[PET-OMat-S (machine-learned potential)] NbW2GeSi5 [Cm, monoclinic]: shear modulus (Hill average) = 143.2 GPa, Young's modulus (Hill average) = 343.7 GPa, Poisson's ratio (Hill average) = 0.200, longitudinal speed of sound in a polycrystal = 6.633 km/s, transverse speed of sound in a polycrystal = 4.064 km/s, elastic Debye temperature = 549.9 K